Simulation summary

Crystal & Case & Functional & Remark & Result \\
\hline
gaseous MoO2(OiPr) & name: isopropoxodioxomolybdenum & ωB97M-V//ωB97X-D3(BJ) & - & molybdenum 4d content of the orbital containing the added electron in the relaxed negative ion 62 %; molybdenum 5s content of the orbital containing the added electron in the relaxed negative ion 26 %; oxygen 2p content of the orbital containing the added electron in the relaxed negative ion 10 %; √⟨r²⟩ of the excess-electron orbital at the anion's equilibrium structure 1.6 angstrom \\
gaseous MoCl3(OiPr) & name: trichloro(isopropoxo)molybdenum & ωB97M-V//ωB97X-D3(BJ) & - & molybdenum 4d content of the orbital containing the added electron in the relaxed negative ion 68 %; chlorine 3p content of the orbital containing the added electron in the relaxed negative ion 21 %; oxygen 2p content of the orbital containing the added electron in the relaxed negative ion 5 %; fraction of the relaxed anion's excess-electron orbital outside the occupied free-atom shells 4 %; √⟨r²⟩ of the excess-electron orbital at the anion's equilibrium structure 1.6 angstrom \\
gaseous MoO2Cl(NMe2) & name: chloro(dimethylamido)dioxomolybdenum & ωB97M-V//ωB97X-D3(BJ) & - & molybdenum 4d content of the orbital containing the added electron in the relaxed negative ion 64 %; oxygen 2p content of the orbital containing the added electron in the relaxed negative ion 18 %; chlorine 3p content of the orbital containing the added electron in the relaxed negative ion 8 %; fraction of the relaxed anion's excess-electron orbital outside the occupied free-atom shells 5 %; √⟨r²⟩ of the excess-electron orbital at the anion's equilibrium structure 1.6 angstrom \\
gaseous MoH2Cl2 & name: dichlorodihydridomolybdenum & ωB97M-V//ωB97X-D3(BJ) & - & molybdenum 4d content of the orbital containing the added electron in the relaxed negative ion 75 %; chlorine 3p content of the orbital containing the added electron in the relaxed negative ion 21 %; √⟨r²⟩ of the excess-electron orbital at the anion's equilibrium structure 1.6 angstrom \\
gaseous MoCl4(NEt2) & name: tetrachloro(diethylamido)molybdenum & ωB97M-V//ωB97X-D3(BJ) & - & molybdenum 4d content of the orbital containing the added electron in the relaxed negative ion 69 %; chlorine 3p content of the orbital containing the added electron in the relaxed negative ion 28 %; √⟨r²⟩ of the excess-electron orbital at the anion's equilibrium structure 1.6 angstrom \\
gaseous MoO2MeCl & name: chloro(methyl)dioxomolybdenum & ωB97M-V//ωB97X-D3(BJ) & - & molybdenum 4d content of the orbital containing the added electron in the relaxed negative ion 65 %; oxygen 2p content of the orbital containing the added electron in the relaxed negative ion 17 %; chlorine 3p content of the orbital containing the added electron in the relaxed negative ion 8 %; fraction of the relaxed anion's excess-electron orbital outside the occupied free-atom shells 5 %; √⟨r²⟩ of the excess-electron orbital at the anion's equilibrium structure 1.6 angstrom \\
gaseous Mo(OH)3 & name: trihydroxomolybdenum & ωB97M-V//ωB97X-D3(BJ) & - & molybdenum 4d content of the orbital containing the added electron in the relaxed negative ion 45 %; molybdenum 5s content of the orbital containing the added electron in the relaxed negative ion 44 %; fraction of the relaxed anion's excess-electron orbital outside the occupied free-atom shells 6 %; √⟨r²⟩ of the excess-electron orbital at the anion's equilibrium structure 2.3 angstrom \\
gaseous MoCl5(SMe2) & name: pentachloro(dimethyl sulfide)molybdenum & ωB97M-V//ωB97X-D3(BJ) & - & molybdenum 4d content of the orbital containing the added electron in the relaxed negative ion 65 %; chlorine 3p content of the orbital containing the added electron in the relaxed negative ion 31 %; √⟨r²⟩ of the excess-electron orbital at the anion's equilibrium structure 1.7 angstrom \\
gaseous Mo(PhEt)(CO)2 & name: dicarbonyl(ethylbenzene)molybdenum & ωB97M-V//ωB97X-D3(BJ) & - & molybdenum 4d content of the orbital containing the added electron in the relaxed negative ion 38 %; carbon 2p content of the orbital containing the added electron in the relaxed negative ion 35 %; molybdenum 5s content of the orbital containing the added electron in the relaxed negative ion 13 %; oxygen 2p content of the orbital containing the added electron in the relaxed negative ion 9 %; fraction of the relaxed anion's excess-electron orbital outside the occupied free-atom shells 4 %; √⟨r²⟩ of the excess-electron orbital at the anion's equilibrium structure 2.1 angstrom \\
gaseous Mo(EtCp)H2 & name: (ethylcyclopentadienyl)dihydridomolybdenum & ωB97M-V//ωB97X-D3(BJ) & a ground state's spin is unsure & molybdenum 4d content of the orbital containing the added electron in the relaxed negative ion 70 %; carbon 2p content of the orbital containing the added electron in the relaxed negative ion 25 %; fraction of the relaxed anion's excess-electron orbital outside the occupied free-atom shells 4 %; √⟨r²⟩ of the excess-electron orbital at the anion's equilibrium structure 1.8 angstrom \\
gaseous MoMeCl4 & name: tetrachloro(methyl)molybdenum & ωB97M-V//ωB97X-D3(BJ) & - & molybdenum 4d content of the orbital containing the added electron in the relaxed negative ion 67 %; chlorine 3p content of the orbital containing the added electron in the relaxed negative ion 30 %; √⟨r²⟩ of the excess-electron orbital at the anion's equilibrium structure 1.7 angstrom \\
gaseous Mo(NtBu)2(NH2)2 & name: diamidobis(tert-butylimido)molybdenum & ωB97M-V//ωB97X-D3(BJ) & - & molybdenum 4d content of the orbital containing the added electron in the relaxed negative ion 66 %; nitrogen 2p content of the orbital containing the added electron in the relaxed negative ion 18 %; hydrogen 1s content of the orbital containing the added electron in the relaxed negative ion 4 %; molybdenum 5s content of the orbital containing the added electron in the relaxed negative ion 4 %; √⟨r²⟩ of the excess-electron orbital at the anion's equilibrium structure 1.6 angstrom \\